| Crystal | Symmetry | Case | Functional | Remark | Result |
|---|---|---|---|---|---|
| gas-phase dissociative ionization e⁻ + AlCl(SMe) → AlCl + SMe⁺ (rearranged) + 2 e⁻ | - | - | CCSD(T)//ωB97X-D3(BJ) | not checked against measurements | thermochemical threshold energy at 0 K 9.63 eV |
| amorphous Ga-Zn mixed oxide with a molar Ga-to-Zn ratio of 1:5 | - | Zn atom (bonded to 4 O; 3.84 Å from the defect) (the lower in coupling of 2 such) at an O vacancy holding one H (charge -1; as H on metal; the missing O was bonded to 1 Ga and 2 Zn; nearest metals Ga at 1.5 Å, Zn at 1.5 Å, Zn at 1.9 Å, Zn at 3.1 Å and Zn at 3.2 Å) | LAK on r2SCAN geometries | such values missed their lab check; a learned potential made the glass; it may ionize in a larger cell; metals trap two of the electrons, and in HSE06 such forms are almost never as stable as charge +1; the sign means little, as η is near 1 | quadrupole coupling C_Q of ⁶⁷Zn 21.5 MHz |
| wurtzite AlN | P63mc | Au on Al's site, charge 0, spin 1, about C1 symmetry, nucleus: Al with 4 N at 1.87 to 1.89 Å, 3.22 Å from the atom with the most spin | DD-PBE0 on HSE06 geometries | - | quadrupole coupling eQVzz/h of ²⁷Al -2.62 MHz; net spin on the atom (in its Voronoi cell) 0.004 electrons |
| C | Fd-3m | Mg on C's site next to N on C's site, charge 0, spin 1/2, about Cs symmetry, nucleus: C with 4 C at 1.52 to 1.55 Å, 2.29 Å from the atom with the most spin | r2SCAN on HSE06 geometries | in a test radical the isotropic part was over 25% off the all-electron value | isotropic ¹³C hyperfine coupling a 32.4 MHz; axial ¹³C hyperfine coupling b (A∥ = a + 2b) 5.32 MHz |